DFT results

CH3C(CH)CH on Al/Cu-terminated θ-CuAl2(101); rev-vdW-DF2 (remark: the surface itself rearranges); d(C_ads–Al_surf), shortest: 2.00 Å; d(C_ads–Cu_surf), shortest: 2.10 Å; r(C–H) within the adsorbate: 1.10 Å; longest C-C bond length in the adsorbate: 1.51 Å
Cl_O in amorphous In-Ga-Zn-O (In:Ga:Zn = 10:1:1), O site, d(Ga–O) = 1.86, 1.87 Å and d(Zn–O) = 1.97 Å in the defect-free cell; hybrid DFT (HSE06) (remark: a learned potential made the glass; not checked against measurements; one site in one model); Fermi level, counted upwards from the conduction band minimum, at which the ion takes two electrons and parts into a neutral O vacancy and a distant ion (charge +1): 1.54 eV
(0001)-oriented wurtzite-phase ZnO, surface-hydroxylated to 5.6 bridging OH groups/nm², N atom (in C6H18HfN3; bonded to 2 C and Hf, and to Zn of the surface; one of 2 alike) of the adsorbed product of the step O-H* + Hf(NMe2)4 → O-Hf(NMe2)3* + HNMe2, θ = 0.92 nm⁻²; r2SCAN ΔSCF on r2SCAN+rVV10 geometries (remark: not checked against measurements; the slab has an unscreened polarization field; the product may have lower forms); N 1s binding energy shift relative to N bonded to 2 C and one Hf in gas-phase TDMAH: -1.80 eV; nitrogen 1s chemical shift (initial-state part, relative to nitrogen bonded to 2 C and Hf in TDMAH vapour): -0.65 eV
amorphous GaZnO_x (Ga/Zn = 1/1), O atom (bonded to 2 Ga and 1 Zn at 1.84 to 1.99 Å) (the higher in coupling of 2 such), defect-free quenched configuration #6; DFT (r2SCAN) (remark: such values missed their lab check; a learned potential made the glass); C_Q(¹⁷O): 5.25 MHz; asymmetry parameter η of the electric field gradient tensor: 0.47
unmodified rhodium (111), ordered monolayer of the thiol C11H24S (R-SH → RS* + ½ H2, R = undecyl), coverage 5.36 molecules nm⁻², 1 per surface cell; BEEF-vdW on rev-vdW-DF2 geometries (remark: this kind of calculation missed its lab check; such changes were mostly too negative); work function difference (coated minus uncoated): -1.81 eV
aluminum (100) surface, bare before adsorption, with 12.6 × 10¹⁴ N atoms/cm² adsorbed, reaction 1/2 N2(g) → N(surface), A = 1.27 nm² per surface cell; RPBE//r2SCAN+rVV10 (remark: r2SCAN+rVV10 missed its lab check; a rebuilt layer, which a real surface needn't reach); cumulative average reaction energy up to this coverage, starting from zero: -1.62 eV; incremental reaction energy, averaged from 9.4 per nm² up to this coverage: -2.11 eV
reaction MoO2(acac)2* → MoO2(acac)* + acac* on Mo(110) precovered with 14.3 Zn per nm², 1.75 nm² cell, acac: acetylacetonate; RPBE//rev-vdW-DF2 (remark: DFT didn't follow the whole path; the reactant is unbound in this method, so this means little); barrier height from the adsorbed reactant to the transition state: 1.20 eV
hydrogen interstitial in low-density a-InGaZnO4 with a density of 4.75 g cm⁻³, mean of the samples; HSE06 + transition-state theory with r2SCAN prefactors (remark: a learned potential made the glass; the activation energy is too high, to judge by measurements); log10 D_eff [cm²/s] (T = 100 °C, EF = CBM, trapping at q = -1): -20.5; log10 D_eff [cm²/s] (T = 200 °C, EF = CBM, trapping at q = -1): -16.6; log10 D_eff [cm²/s] (T = 300 °C, EF = CBM, trapping at q = -1): -14.0; log10 D_eff [cm²/s] (T = 400 °C, EF = CBM, trapping at q = -1): -12.2
OH-terminated m-HfO2(-111) (terminal OH: 2.3 nm⁻², bridging OH: 2.3 nm⁻²), C atom (in C13H17HfO; bonded to 3 C and Hf; one of 2 alike) of the adsorbed product of the step O-H* + Hf(MeCp)2Me(OMe) → O-Hf(MeCp)2(OMe)* + CH4, θ = 0.76 nm⁻²; PBEsol ΔSCF on r2SCAN+rVV10 geometries (remark: not checked against measurements; the product may have lower forms); core-level C 1s binding-energy shift (relative to C bonded to 3 C and Hf in gaseous Hf(MeCp)2Me(OMe)): -0.13 eV
amorphous indium gallium zinc oxide with an atomic ratio of In:Ga:Zn = 1:4:1, Zn atom (neighbours O at 1.92, 1.96 and 2.05 Å; H at 1.83 Å; nearest metal Ga at 2.61 Å; 1.83 Å from the defect) at an O vacancy holding one H (charge -1; as H on metal; the missing O was bonded to 1 In, 1 Ga and 2 Zn; nearest metals Zn at 1.9 Å, Zn at 2.0 Å, Ga at 2.2 Å, In at 2.2 Å and Ga at 3.4 Å); LAK on r2SCAN geometries (remark: such values missed their lab check; a learned potential made the glass; metals trap two of the electrons, and in HSE06 such forms are almost never as stable as charge +1; includes a lasting rearrangement of the glass); electric quadrupole interaction constant C_Q(⁶⁷Zn): -14.1 MHz; asymmetry parameter η of the electric field gradient tensor: 0.84
hafnon (HfSiO4), Br replacing O; hybrid DFT (HSE06) (remark: the host's gap may be too narrow; this method missed its lab check); (1+/1-) level relative to the valence band maximum: 4.97 eV; (1+/1-) level's depth below the conduction band minimum: 2.27 eV
Cu(100) (clean surface), O atom (bonded to C, and to 2 Cu of the surface; one of 2 alike) of intact adsorbed Mo(CO)6, θ = 0.99 nm⁻²; RPBE ΔSCF on r2SCAN+rVV10 geometries (remark: its lab check passed, but had no case like this; at best metastable, as a reacted form is lower); O 1s BE (vs. EF, one-point calibration to experiment): 531.29 eV
the aqueous cleavage of the Si-Ge bond of SiH2(GeH3)-GeH3 (a cluster model of SiGe) by F⁻, 2 further explicit waters, etchant at 1 mol/L, associative path; ωB97M-V/SMD//B3LYP-D4 (remark: this method missed its lab check; no saddle was found, so a constrained structure stands in for it); electronic energy of the second saddle point (Si-Ge breaking) relative to the separated-reactant asymptote: 5.7 kJ/mol
reaction Ir(MeCp)(cod)* → Ir(cyclo[CCH2CH2CHCHCH2CH2CH])(MeCp)* + H* on Ir(211) precovered with 5.5 H per nm², 1.82 nm² cell, cod: 1,5-cyclooctadiene; RPBE//rev-vdW-DF2 (remark: the barrier may be far too high, as the path may not begin at the reactant's lowest pose; it binds differently on the clean surface); change in transition-state energy from the clean surface, with both energies relative to the gas: 1.86 eV
wurtzite AlN [P63mc], Ge on Al's site next to Zn on Al's site, in its lowest form at each charge; hybrid DFT (HSE06) (remark: not checked against measurements); P_min (q = 0), lowest principal value of the elastic dipole tensor Pij (P > 0 for expansion): 4.9 eV; middle principal value of the elastic dipole tensor Pij at q = 0 (positive = expands the crystal): 5.4 eV; highest principal component of the elastic dipole tensor, P_max (charge state 0, positive for expansion of the host): 6.4 eV
amorphous GaZnO_x (Ga/Zn = 2/1), H atom (neighbours Ga at 1.55 Å (which has 3 O); nearest O at 2.37 and 2.57 Å) at interstitial H (charge -1; as H on metal; nearest metals Ga at 1.5 Å, Ga at 2.5 Å, Ga at 2.8 Å, Ga at 3.0 Å and Ga at 3.1 Å); LAK on r2SCAN geometries (remark: such values missed their lab check, which had only other elements; a learned potential made the glass; usually not the lowest form at this charge); NQCC C_Q for ²H: 0.084 MHz; asymmetry parameter η of the electric field gradient tensor: 0.05
solid Cr(C2HF2N)(CO)5 (C2HF2N has SMILES [C-]#[N+]C(F)F), P-1 phase, molecular solid, 2 formula units in each primitive cell; PBE0-D4//rev-vdW-DF2 (remark: the same calculation in rev-vdW-DF2 missed its lab check on differences between like compounds; melting and decomposition are ignored; this method overstates metal-organics' vapor pressures, on average over tenfold; a very soft mode may overstate the entropy and pressure); log10 of the vapor pressure in Pa at -75 °C: -2.6; log10 of the vapor pressure in Pa at -25 °C: 1.9; log10 of the vapor pressure in Pa at 25 °C: 4.7; temperature at which the vapour pressure of the solid reaches 1 Torr: 252 K
RuAl [Pm-3m], K diffusion by exchange with a vacancy, substituting for Ru, as a complex with a vacant Ru site; RPBE on r2SCAN geometries (remark: not checked against measurements; may not be converged with the cell's size); solute–vacancy binding enthalpy at 0 K (positive when the pair is bound): 0.66 eV
α-Al2O3, N in an interstitial position, net spin moment: 1 μB for charge 0, 0 μB for charge -1, metastable defect configuration for charge -1; hybrid DFT (HSE06); (0/1-) level relative to the valence band maximum: 3.93 eV; (0/1-) level's depth below the conduction band minimum: 4.18 eV
wurtzite GaN [P63mc], F on N's site next to Mn on Ga's site, charge +2, spin 2, about Cs symmetry, nucleus: N with 1 Mn at 1.92 Å and 3 Ga at 1.97 to 1.98 Å, 1.92 Å from the atom with the most spin; r2SCAN on HSE06 geometries; ¹⁴N nuclear quadrupole coupling constant: 0.86 MHz; net spin within the atom's Voronoi cell: -0.037 electrons
amorphous In-Ga oxide (In:Ga = 1:5), O atom (bonded to 3 Ga; 3.81 Å from the defect) at an O vacancy holding two H (charge +2; as one H on metal and a hydroxyl; the missing O was bonded to 1 In and 2 Ga; nearest metals Ga at 1.8 Å, Ga at 1.9 Å, In at 2.3 Å, Ga at 3.1 Å and Ga at 3.3 Å); DFT (r2SCAN) (remark: not checked against measurements; a learned potential made the glass; without the cell's charged background, about 0.2 eV higher per unit of positive charge; with the core hole its sign may differ); initial-state O 1s core-level shift (CLS) from the mean O binding energy in the defect-free film: 0.42 eV; O 1s binding energy shift in the initial-state approximation, relative to the same atom without the defect: 0.18 eV
Zn-site-doped ZnO (P63mc, [Hf]/([Hf]+[Zn]) = 6.25%, N_Hf = 2.6×10²¹ cm⁻³), ordered neutral dopants, r2SCAN lattice parameters of the pristine host, site symmetry 3m, spin-orbit coupling neglected; TASK on r2SCAN geometries (remark: not checked against measurements; another form is close in energy, and other methods may prefer it); energy of the lowest VBM-derived level in the doped crystal relative to the undoped VBM: -0.592 eV; spectral weight of the lowest VBM-derived level: 9 %; dopant-induced energy shift of the second-lowest-lying state split from the valence-band edge: 0.043 eV; spectral weight of the second-lowest sublevel of the split valence band edge: 61 %
AlCl3* → AlCl2* + Cl* on the Al-terminated NiAl(100) surface; RPBE//rev-vdW-DF2; barrier height from the adsorbed reactant to the transition state: 0.24 eV; transition-state level on the energy profile, with the gas-phase reactant as zero: -1.64 eV
the reaction SiF2I2* → SiFI2* + F* on Si-terminated HfSi(210) (axes b < c < a); harmonic transition-state theory on RPBE//rev-vdW-DF2 (remark: it probably has a faster way to split); log10 of the reverse rate constant in s⁻¹ at 300 °C, per site at unit coverages: -2.8; log10 γ at 300 °C, γ = reaction probability per gas-surface collision: -4.6